Crystal; Symmetry; System; Theory; Result
InGaB3As5; #8; -; r2SCAN+D3(BJ)-ATM; "hole effective mass (harmonic mean over directions) 0.261 m_e; E_mix (ref. InGa4As5 and InB4As5, both Imm2) 65.14 meV per atom"
InAlMo2O8; #164; +1% biaxial strain in the (0001) plane; TPSS; average volume per atom 16.8 Å^3/atom
PdSi2P3; #44; on the lattice of NiSi2P3; hybrid DFT (HSE06); calculated bandgap energy 0.00 eV
In2GaAlSb4; #6; -; DFT-PBEsol; average volume per atom 31.7 Å^3/atom